Relaxed structures from a DFT study of the reaction O-H* + SnMe4 → O-SnMe3* + CH4 (first ligand exchange) on hydroxylated rutile SnO2(110), with 4.7 terminal OH and 4.7 bridging OH per nm²

They can include metastable forms and reference structures, such as a clean host or a free molecule. Learned potentials proposed many of the starting structures, and made any amorphous part.

A slab (C3H32O108Sn49), relaxed in r2SCAN+rVV10 with the first 90 atoms held:
192
Lattice="11.7086 0 0 4.0184 10.9974 0 0 0 32.5" pbc="T T F"
H 0.828 0.143 6.004
H 3.453 1.976 6.006
H 6.062 3.806 6
H 8.692 5.643 6.003
H 11.317 7.475 6.007
H 13.927 9.304 6.001
O 2.922 1.295 6.444
O 5.537 3.125 6.444
O 8.164 4.962 6.444
O 10.786 6.794 6.445
O 13.402 8.622 6.445
O 4.319 10.459 6.444
H 6.565 1.755 6.693
H 9.187 3.588 6.692
H 11.807 5.422 6.694
H 2.718 7.256 6.695
H 5.341 9.089 6.694
H 7.963 10.921 6.693
O 7.095 1.01 7.107
O 9.716 2.843 7.107
O 12.337 4.676 7.109
O 3.249 6.51 7.108
O 5.871 8.343 7.108
O 8.492 10.176 7.108
O 9.669 0.12 8.24
O 12.29 1.953 8.241
O 3.202 3.786 8.242
O 5.824 5.619 8.24
O 8.445 7.452 8.241
O 11.066 9.284 8.242
Sn 2.659 1.777 8.392
Sn 5.279 3.61 8.392
Sn 7.901 5.443 8.391
Sn 10.522 7.275 8.392
Sn 13.143 9.109 8.392
Sn 4.056 10.942 8.392
Sn 8.5 1.793 8.464
Sn 11.122 3.626 8.466
Sn 2.034 5.459 8.466
Sn 4.655 7.292 8.465
Sn 7.277 9.125 8.466
Sn 9.898 10.958 8.466
O 4.719 1.633 8.638
O 7.339 3.466 8.635
O 9.961 5.299 8.638
O 12.582 7.132 8.639
O 3.494 8.965 8.635
O 6.116 10.798 8.637
O 7.262 0.776 9.745
O 9.883 2.609 9.745
O 12.504 4.442 9.746
O 3.417 6.274 9.745
O 6.038 8.107 9.745
O 8.659 9.94 9.746
O 11.658 0.071 10.449
O 2.571 1.904 10.45
O 5.192 3.738 10.449
O 7.813 5.571 10.449
O 10.434 7.403 10.45
O 13.055 9.236 10.45
Sn 1.314 0.911 11.747
O 5.114 1.058 11.712
Sn 3.936 2.744 11.747
O 7.735 2.891 11.712
Sn 6.556 4.577 11.747
O 10.356 4.724 11.713
Sn 9.178 6.41 11.747
O 12.977 6.557 11.713
Sn 11.799 8.243 11.747
O 3.89 8.39 11.713
Sn 14.42 10.076 11.748
O 6.511 10.223 11.714
Sn 7.173 0.905 11.802
Sn 9.794 2.737 11.802
Sn 12.415 4.57 11.802
Sn 3.328 6.403 11.802
Sn 5.949 8.236 11.802
Sn 8.57 10.069 11.803
O 9.226 0.759 11.857
O 11.847 2.592 11.857
O 2.76 4.425 11.858
O 5.381 6.258 11.858
O 8.002 8.091 11.858
O 10.623 9.924 11.857
O 2.657 1.782 13.054
O 5.278 3.615 13.054
O 7.899 5.448 13.054
O 10.52 7.281 13.055
O 13.141 9.114 13.055
O 4.054 10.947 13.054
O 7.122 0.978 13.847
O 9.742 2.81 13.847
O 12.365 4.643 13.847
O 3.28 6.477 13.849
O 8.517 10.138 13.849
O 5.899 8.307 13.851
O 9.641 0.166 15.041
O 12.261 1.998 15.041
O 3.175 3.831 15.042
O 5.797 5.663 15.043
O 8.417 7.496 15.046
O 11.041 9.33 15.043
Sn 5.845 0.013 15.149
Sn 11.694 0.02 15.101
Sn 2.606 1.853 15.098
Sn 5.228 3.686 15.099
Sn 7.849 5.518 15.1
Sn 10.47 7.353 15.099
Sn 13.093 9.185 15.101
O 4.666 1.699 15.191
Sn 8.466 1.846 15.154
O 7.288 3.531 15.191
Sn 11.086 3.679 15.151
O 9.908 5.365 15.192
Sn 13.709 5.513 15.153
O 12.53 7.198 15.19
Sn 4.623 7.345 15.161
O 3.442 9.03 15.193
Sn 7.238 9.176 15.164
O 6.062 10.864 15.187
O 12.452 4.514 16.447
O 8.618 10.009 16.447
O 7.212 0.849 16.45
O 9.831 2.686 16.453
O 3.366 6.349 16.455
O 5.985 8.175 16.466
O 11.599 0.149 17.156
O 2.513 1.986 17.151
O 5.14 3.817 17.155
O 7.761 5.643 17.158
O 10.381 7.481 17.155
O 13.007 9.315 17.159
O 12.918 6.619 18.248
O 6.465 10.291 18.211
O 5.065 1.123 18.257
O 7.683 2.955 18.268
O 10.307 4.788 18.273
O 3.837 8.449 18.281
Sn 1.282 0.956 18.432
Sn 3.9 2.792 18.427
Sn 6.521 4.629 18.436
Sn 9.145 6.462 18.432
Sn 11.765 8.296 18.432
Sn 14.39 10.126 18.447
Sn 7.123 0.977 18.506
Sn 9.745 2.809 18.51
Sn 12.367 4.641 18.5
Sn 3.274 6.477 18.51
Sn 5.896 8.316 18.54
Sn 8.516 10.144 18.498
O 9.2 0.802 18.669
O 11.821 2.635 18.665
O 2.733 4.466 18.654
O 5.351 6.3 18.687
O 7.979 8.132 18.666
O 10.594 9.968 18.665
O 2.689 1.742 19.788
O 5.305 3.568 19.789
O 7.935 5.408 19.797
O 10.55 7.244 19.796
O 13.167 9.072 19.798
O 4.104 10.891 19.793
H 3.227 0.99 20.188
H 5.835 2.822 20.203
H 8.468 4.655 20.198
H 11.082 6.499 20.203
H 13.692 8.313 20.199
H 4.665 10.127 20.174
O 5.666 8.872 20.443
O 8.23 10.623 20.444
O 6.862 1.459 20.458
O 9.474 3.288 20.461
O 12.128 5.132 20.456
O 2.928 6.905 20.459
H 2.312 6.241 20.81
H 7.616 9.972 20.819
H 6.343 0.773 20.902
H 8.932 2.609 20.887
H 11.622 4.446 20.912
H 4.919 5.492 21.499
H 6.607 5.607 22.05
C 5.58 5.907 22.254
Sn 5.456 8.037 22.267
H 14.499 8.424 22.623
H 8.099 8.54 22.727
H 15.341 9.988 22.668
C 3.664 8.95 23.002
H 5.285 5.535 23.236
C 7.19 8.875 23.231
H 7.157 9.964 23.211
H 3.656 8.931 24.092
H 7.235 8.549 24.271

A slab (C3H32O108Sn49), relaxed in r2SCAN+rVV10 with the first 90 atoms held:
192
Lattice="11.7086 0 0 4.0184 10.9974 0 0 0 32.5" pbc="T T F"
H 0.828 0.143 6.004
H 3.453 1.976 6.006
H 6.062 3.806 6
H 8.692 5.643 6.003
H 11.317 7.475 6.007
H 13.927 9.304 6.001
O 2.922 1.295 6.444
O 5.537 3.125 6.444
O 8.164 4.962 6.444
O 10.786 6.794 6.445
O 13.402 8.622 6.445
O 4.319 10.459 6.444
H 6.565 1.755 6.693
H 9.187 3.588 6.692
H 11.807 5.422 6.694
H 2.718 7.256 6.695
H 5.341 9.089 6.694
H 7.963 10.921 6.693
O 7.095 1.01 7.107
O 9.716 2.843 7.107
O 12.337 4.676 7.109
O 3.249 6.51 7.108
O 5.871 8.343 7.108
O 8.492 10.176 7.108
O 9.669 0.12 8.24
O 12.29 1.953 8.241
O 3.202 3.786 8.242
O 5.824 5.619 8.24
O 8.445 7.452 8.241
O 11.066 9.284 8.242
Sn 2.659 1.777 8.392
Sn 5.279 3.61 8.392
Sn 7.901 5.443 8.391
Sn 10.522 7.275 8.392
Sn 13.143 9.109 8.392
Sn 4.056 10.942 8.392
Sn 8.5 1.793 8.464
Sn 11.122 3.626 8.466
Sn 2.034 5.459 8.466
Sn 4.655 7.292 8.465
Sn 7.277 9.125 8.466
Sn 9.898 10.958 8.466
O 4.719 1.633 8.638
O 7.339 3.466 8.635
O 9.961 5.299 8.638
O 12.582 7.132 8.639
O 3.494 8.965 8.635
O 6.116 10.798 8.637
O 7.262 0.776 9.745
O 9.883 2.609 9.745
O 12.504 4.442 9.746
O 3.417 6.274 9.745
O 6.038 8.107 9.745
O 8.659 9.94 9.746
O 11.658 0.071 10.449
O 2.571 1.904 10.45
O 5.192 3.738 10.449
O 7.813 5.571 10.449
O 10.434 7.403 10.45
O 13.055 9.236 10.45
Sn 1.314 0.911 11.747
O 5.114 1.058 11.712
Sn 3.936 2.744 11.747
O 7.735 2.891 11.712
Sn 6.556 4.577 11.747
O 10.356 4.724 11.713
Sn 9.178 6.41 11.747
O 12.977 6.557 11.713
Sn 11.799 8.243 11.747
O 3.89 8.39 11.713
Sn 14.42 10.076 11.748
O 6.511 10.223 11.714
Sn 7.173 0.905 11.802
Sn 9.794 2.737 11.802
Sn 12.415 4.57 11.802
Sn 3.328 6.403 11.802
Sn 5.949 8.236 11.802
Sn 8.57 10.069 11.803
O 9.226 0.759 11.857
O 11.847 2.592 11.857
O 2.76 4.425 11.858
O 5.381 6.258 11.858
O 8.002 8.091 11.858
O 10.623 9.924 11.857
O 2.657 1.782 13.054
O 5.278 3.615 13.054
O 7.899 5.448 13.054
O 10.52 7.281 13.055
O 13.141 9.114 13.055
O 4.054 10.947 13.054
O 7.119 0.974 13.848
O 9.744 2.811 13.847
O 12.364 4.643 13.848
O 3.277 6.476 13.847
O 5.901 8.309 13.85
O 8.52 10.14 13.851
O 9.643 0.165 15.043
O 12.262 1.999 15.041
O 3.173 3.831 15.041
O 5.796 5.665 15.042
O 8.418 7.496 15.044
O 11.038 9.329 15.046
Sn 11.696 0.02 15.102
Sn 8.466 1.846 15.149
Sn 2.606 1.853 15.101
Sn 5.227 3.686 15.098
Sn 7.849 5.519 15.097
Sn 10.471 7.352 15.099
Sn 13.091 9.186 15.1
Sn 5.84 0.011 15.162
O 4.665 1.699 15.188
O 7.287 3.532 15.19
Sn 11.088 3.68 15.155
O 9.909 5.365 15.192
Sn 13.708 5.512 15.152
O 12.53 7.198 15.192
Sn 4.622 7.346 15.154
O 3.442 9.031 15.191
Sn 7.244 9.178 15.161
O 6.064 10.864 15.193
O 7.219 0.845 16.446
O 9.833 2.683 16.45
O 3.364 6.348 16.45
O 12.452 4.519 16.454
O 5.986 8.183 16.456
O 8.607 10.008 16.465
O 11.609 0.151 17.159
O 2.51 1.983 17.157
O 5.133 3.821 17.151
O 7.76 5.649 17.152
O 10.384 7.477 17.158
O 13.003 9.312 17.157
O 5.067 1.128 18.212
O 7.686 2.957 18.254
O 10.306 4.788 18.267
O 12.927 6.622 18.277
O 3.831 8.453 18.252
O 6.459 10.284 18.276
Sn 1.283 0.961 18.447
Sn 3.902 2.789 18.433
Sn 6.52 4.627 18.426
Sn 9.143 6.46 18.429
Sn 11.765 8.296 18.436
Sn 14.385 10.13 18.434
Sn 7.118 0.981 18.497
Sn 9.743 2.809 18.505
Sn 12.366 4.642 18.511
Sn 3.279 6.475 18.504
Sn 5.894 8.313 18.513
Sn 8.518 10.148 18.535
O 9.196 0.804 18.665
O 11.82 2.635 18.67
O 2.734 4.468 18.667
O 5.355 6.302 18.659
O 7.971 8.13 18.683
O 10.602 9.966 18.666
O 2.705 1.727 19.794
O 5.31 3.578 19.787
O 7.931 5.397 19.783
O 10.545 7.247 19.8
O 13.169 9.078 19.8
O 4.08 10.905 19.798
H 3.259 0.965 20.181
H 5.848 2.827 20.189
H 8.461 4.649 20.197
H 11.076 6.498 20.207
H 13.702 8.334 20.207
H 4.607 10.143 20.196
O 6.838 1.465 20.444
O 8.289 10.688 20.438
O 9.476 3.29 20.456
O 12.096 5.123 20.462
O 3.04 6.963 20.459
O 5.551 8.763 20.462
H 6.239 0.807 20.828
H 4.953 8.093 20.828
H 8.948 2.607 20.893
H 11.558 4.442 20.891
H 2.525 6.279 20.909
H 7.825 7.33 21.25
C 7.955 7.698 22.262
Sn 8.156 9.824 22.253
H 10.86 10.058 22.384
H 5.61 10.683 22.544
H 8.842 7.246 22.705
H 7.074 7.426 22.843
H 2.699 1.004 22.98
C 10.07 10.391 23.061
C 6.524 10.934 23.081
H 6.129 0.472 23.191
H 10.224 9.912 24.028
H 6.392 10.698 24.137

A slab (C3H32O108Sn49), relaxed in r2SCAN+rVV10 with the first 90 atoms held:
192
Lattice="11.7086 0 0 4.0184 10.9974 0 0 0 32.5" pbc="T T F"
H 0.828 0.143 6.003
H 3.453 1.976 6.006
H 6.062 3.806 6
H 8.692 5.643 6.003
H 11.317 7.475 6.007
H 13.927 9.304 6.001
O 2.922 1.295 6.444
O 5.537 3.125 6.444
O 8.164 4.962 6.444
O 10.786 6.794 6.445
O 13.402 8.622 6.445
O 4.319 10.459 6.444
H 6.565 1.755 6.693
H 9.187 3.588 6.692
H 11.807 5.422 6.694
H 2.718 7.256 6.695
H 5.341 9.089 6.694
H 7.963 10.921 6.693
O 7.095 1.01 7.107
O 9.716 2.843 7.107
O 12.337 4.676 7.109
O 3.249 6.51 7.108
O 5.871 8.343 7.108
O 8.492 10.176 7.108
O 9.669 0.12 8.24
O 12.29 1.953 8.241
O 3.202 3.786 8.242
O 5.824 5.618 8.24
O 8.445 7.452 8.241
O 11.066 9.284 8.242
Sn 2.659 1.777 8.392
Sn 5.279 3.61 8.392
Sn 7.901 5.443 8.391
Sn 10.522 7.275 8.392
Sn 13.143 9.109 8.392
Sn 4.056 10.942 8.392
Sn 8.5 1.793 8.464
Sn 11.122 3.626 8.466
Sn 2.034 5.459 8.466
Sn 4.655 7.292 8.465
Sn 7.277 9.125 8.466
Sn 9.898 10.958 8.466
O 4.719 1.633 8.638
O 7.339 3.466 8.635
O 9.961 5.299 8.638
O 12.582 7.132 8.638
O 3.494 8.965 8.635
O 6.116 10.798 8.637
O 7.262 0.776 9.745
O 9.883 2.609 9.745
O 12.504 4.442 9.746
O 3.417 6.274 9.746
O 6.038 8.107 9.745
O 8.659 9.94 9.746
O 11.658 0.071 10.449
O 5.192 3.738 10.449
O 7.813 5.57 10.449
O 2.571 1.904 10.45
O 10.434 7.403 10.45
O 13.056 9.236 10.45
Sn 1.314 0.911 11.747
O 5.114 1.058 11.712
Sn 3.936 2.744 11.747
O 7.735 2.891 11.712
Sn 6.556 4.577 11.747
O 10.356 4.724 11.713
Sn 9.178 6.41 11.747
O 12.977 6.557 11.713
Sn 11.799 8.243 11.747
O 3.89 8.39 11.713
Sn 14.42 10.076 11.748
O 6.511 10.223 11.714
Sn 7.173 0.904 11.802
Sn 9.794 2.737 11.802
Sn 12.415 4.57 11.802
Sn 3.328 6.403 11.802
Sn 5.949 8.236 11.802
Sn 8.57 10.069 11.802
O 9.226 0.759 11.857
O 11.847 2.592 11.857
O 2.76 4.425 11.858
O 5.381 6.258 11.858
O 8.002 8.091 11.858
O 10.623 9.924 11.857
O 2.657 1.782 13.054
O 5.278 3.615 13.054
O 7.899 5.448 13.054
O 10.52 7.28 13.054
O 13.141 9.114 13.054
O 4.054 10.947 13.054
O 7.122 0.969 13.846
O 9.745 2.808 13.844
O 12.366 4.641 13.846
O 3.281 6.475 13.847
O 5.904 8.305 13.85
O 8.523 10.136 13.85
O 12.265 1.998 15.048
O 3.172 3.828 15.046
O 8.418 7.494 15.047
Sn 11.699 0.02 15.104
O 9.646 0.167 15.051
Sn 2.61 1.848 15.105
Sn 8.463 1.846 15.145
Sn 5.225 3.683 15.105
Sn 11.088 3.678 15.15
Sn 7.85 5.516 15.097
O 5.795 5.663 15.053
Sn 10.471 7.349 15.098
Sn 13.096 9.184 15.096
O 11.041 9.327 15.052
Sn 5.843 0.008 15.162
O 4.666 1.696 15.185
O 7.285 3.531 15.184
O 9.909 5.361 15.184
Sn 13.71 5.512 15.151
O 12.531 7.196 15.185
Sn 4.624 7.347 15.155
O 3.447 9.032 15.182
Sn 7.245 9.176 15.159
O 6.065 10.862 15.192
O 7.207 0.864 16.443
O 9.827 2.689 16.443
O 3.364 6.354 16.447
O 12.453 4.515 16.45
O 5.982 8.196 16.46
O 8.596 10.021 16.463
O 13.033 9.297 17.146
O 11.632 0.14 17.169
O 2.526 1.961 17.167
O 5.126 3.797 17.162
O 7.764 5.633 17.15
O 10.386 7.46 17.15
O 5.055 1.115 18.286
O 7.677 2.949 18.256
O 10.308 4.788 18.282
O 12.926 6.616 18.265
O 3.842 8.453 18.267
Sn 6.515 4.621 18.422
Sn 9.141 6.456 18.432
Sn 11.774 8.292 18.414
Sn 14.393 10.129 18.433
O 6.481 10.287 18.352
Sn 1.293 0.964 18.462
Sn 7.124 0.972 18.499
Sn 3.889 2.777 18.465
Sn 9.733 2.813 18.494
Sn 12.37 4.635 18.503
Sn 3.278 6.479 18.5
Sn 5.904 8.305 18.52
Sn 8.539 10.135 18.534
O 10.635 9.966 18.562
O 9.205 0.803 18.654
O 11.798 2.633 18.661
O 2.739 4.478 18.662
O 5.35 6.294 18.655
O 7.97 8.116 18.653
O 2.611 1.823 19.81
O 5.324 3.559 19.794
O 7.919 5.404 19.787
O 10.55 7.257 19.787
O 13.173 9.078 19.787
O 4.089 10.898 19.819
H 5.858 2.802 20.186
H 8.446 4.651 20.194
H 11.084 6.52 20.2
H 13.704 8.335 20.199
H 4.61 10.128 20.205
O 9.438 3.279 20.448
O 6.848 1.42 20.456
O 12.133 5.121 20.461
O 3.01 6.939 20.461
O 5.576 8.722 20.475
O 8.617 10.412 20.504
H 6.28 0.724 20.829
H 4.99 8.044 20.846
H 8.884 2.601 20.863
H 11.566 4.466 20.891
H 2.419 6.284 20.861
H 8.237 9.655 20.963
H 11.502 2.351 21.342
H 3.723 4.267 21.812
Sn 2.435 1.872 21.878
H 6.377 10.169 22.17
C 12.098 2.376 22.251
H 4.83 3.042 22.456
C 3.803 3.402 22.468
H 12.031 3.364 22.707
C 6.794 10.966 22.785
H 11.691 1.638 22.944
H 7.857 10.798 22.943
H 3.538 3.693 23.485
H 6.275 10.987 23.745

A slab (C3H32O108Sn49), relaxed in r2SCAN+rVV10 with the first 90 atoms held:
192
Lattice="11.7086 0 0 4.0184 10.9974 0 0 0 32.5" pbc="T T F"
H 0.828 0.143 6.003
H 3.453 1.976 6.006
H 6.062 3.806 6
H 8.692 5.643 6.003
H 11.317 7.475 6.007
H 13.927 9.304 6.001
O 2.922 1.295 6.444
O 5.537 3.125 6.444
O 8.164 4.962 6.444
O 10.786 6.794 6.445
O 13.402 8.622 6.445
O 4.319 10.459 6.444
H 6.565 1.755 6.693
H 9.187 3.588 6.692
H 11.807 5.422 6.694
H 2.718 7.256 6.695
H 5.341 9.089 6.694
H 7.963 10.921 6.693
O 7.095 1.01 7.107
O 9.716 2.843 7.107
O 12.337 4.676 7.109
O 3.249 6.51 7.108
O 5.871 8.343 7.108
O 8.492 10.176 7.108
O 9.669 0.12 8.24
O 12.29 1.953 8.241
O 3.202 3.786 8.242
O 5.824 5.618 8.24
O 8.445 7.452 8.241
O 11.066 9.284 8.242
Sn 2.659 1.777 8.392
Sn 5.279 3.61 8.392
Sn 7.901 5.443 8.391
Sn 10.522 7.275 8.392
Sn 13.143 9.109 8.392
Sn 4.056 10.942 8.392
Sn 8.5 1.793 8.464
Sn 11.122 3.626 8.466
Sn 2.034 5.459 8.466
Sn 4.655 7.292 8.465
Sn 7.277 9.125 8.466
Sn 9.898 10.958 8.466
O 4.719 1.633 8.638
O 7.339 3.466 8.635
O 9.961 5.299 8.638
O 12.582 7.132 8.638
O 3.494 8.965 8.635
O 6.116 10.798 8.637
O 7.262 0.776 9.745
O 9.883 2.609 9.745
O 12.504 4.442 9.746
O 3.417 6.274 9.746
O 6.038 8.107 9.745
O 8.659 9.94 9.746
O 11.658 0.071 10.449
O 5.192 3.738 10.449
O 7.813 5.57 10.449
O 2.571 1.904 10.45
O 10.434 7.403 10.45
O 13.056 9.236 10.45
Sn 1.314 0.911 11.747
O 5.114 1.058 11.712
Sn 3.936 2.744 11.747
O 7.735 2.891 11.712
Sn 6.556 4.577 11.747
O 10.356 4.724 11.713
Sn 9.178 6.41 11.747
O 12.977 6.557 11.713
Sn 11.799 8.243 11.747
O 3.89 8.39 11.713
Sn 14.42 10.076 11.748
O 6.511 10.223 11.714
Sn 7.173 0.904 11.802
Sn 9.794 2.737 11.802
Sn 12.415 4.57 11.802
Sn 3.328 6.403 11.802
Sn 5.949 8.236 11.802
Sn 8.57 10.069 11.802
O 9.226 0.759 11.857
O 11.847 2.592 11.857
O 2.76 4.425 11.858
O 5.381 6.258 11.858
O 8.002 8.091 11.858
O 10.623 9.924 11.857
O 2.657 1.782 13.054
O 5.278 3.615 13.054
O 7.899 5.448 13.054
O 10.52 7.28 13.054
O 13.141 9.114 13.054
O 4.054 10.947 13.054
O 7.125 0.975 13.844
O 9.746 2.808 13.847
O 12.368 4.64 13.847
O 3.284 6.471 13.849
O 5.902 8.302 13.85
O 8.519 10.132 13.845
O 9.644 0.165 15.048
O 12.261 1.995 15.048
O 5.797 5.66 15.049
Sn 5.842 0.012 15.143
Sn 11.698 0.015 15.104
Sn 2.605 1.85 15.105
Sn 5.228 3.682 15.097
O 3.173 3.829 15.054
Sn 7.851 5.516 15.098
Sn 10.475 7.35 15.096
O 8.42 7.494 15.051
Sn 13.096 9.184 15.104
O 11.043 9.331 15.051
O 4.663 1.697 15.183
Sn 8.468 1.845 15.15
O 7.288 3.528 15.184
Sn 11.089 3.678 15.152
O 9.91 5.362 15.186
Sn 13.711 5.514 15.155
O 12.535 7.199 15.182
Sn 4.624 7.343 15.16
O 3.444 9.029 15.19
Sn 7.24 9.173 15.161
O 6.064 10.861 15.187
O 7.203 0.857 16.441
O 12.449 4.524 16.449
O 8.604 10.03 16.443
O 9.833 2.682 16.453
O 3.359 6.363 16.459
O 5.977 8.188 16.461
O 10.413 7.459 17.146
O 11.614 0.129 17.166
O 2.507 1.964 17.165
O 5.143 3.792 17.15
O 7.768 5.627 17.151
O 13.029 9.305 17.166
O 5.054 1.116 18.261
O 7.686 2.955 18.279
O 10.303 4.78 18.281
O 12.933 6.622 18.268
O 3.862 8.458 18.344
O 6.451 10.277 18.291
Sn 3.893 2.789 18.428
Sn 6.519 4.621 18.428
Sn 9.153 6.459 18.418
Sn 11.773 8.297 18.431
Sn 1.269 0.943 18.462
Sn 7.11 0.98 18.49
Sn 9.75 2.798 18.508
Sn 12.365 4.65 18.501
Sn 3.284 6.475 18.521
Sn 5.919 8.295 18.533
Sn 8.521 10.135 18.5
Sn 14.4 10.128 18.462
O 5.346 6.277 18.634
O 8.015 8.134 18.561
O 9.174 0.795 18.654
O 11.83 2.649 18.666
O 2.729 4.462 18.663
O 10.603 9.968 18.653
O 11.693 0.01 19.81
O 2.701 1.721 19.803
O 5.298 3.574 19.788
O 7.927 5.419 19.787
O 10.552 7.249 19.787
O 13.178 9.06 19.811
H 3.237 0.964 20.194
H 5.824 2.821 20.195
H 8.455 4.685 20.206
H 11.085 6.507 20.199
H 13.706 8.298 20.202
O 6.823 1.455 20.446
O 9.5 3.231 20.475
O 12.108 5.138 20.458
O 2.988 6.917 20.478
O 5.996 8.523 20.502
O 8.251 10.579 20.459
H 7.691 9.882 20.84
H 6.278 0.776 20.87
H 8.874 2.599 20.861
H 11.562 4.471 20.897
H 2.416 6.24 20.869
H 5.462 7.85 20.94
H 8.77 0.413 21.294
H 0.988 2.626 21.358
Sn 11.448 0.263 21.855
C 9.341 0.229 22.2
C 12.382 2.139 22.277
H 4.122 8.689 22.593
H 13.083 10.248 22.592
H 11.661 2.768 22.799
H 5.68 9.532 22.759
H 9.096 0.996 22.936
H 1.551 1.987 22.905
C 4.608 9.611 22.913
H 4.391 9.779 23.97
